Simulation summary

Na4Ag2MnCl8 (space group I4/mmm) | r2SCAN+rVV10 | net magnetic moment μ: 0.0 μB per atom
V2Si4O13 (space group P1), (1-10)-oriented surface | DFT-r2SCAN (remark: may be polar) | γ_surf: 1.4 J/m²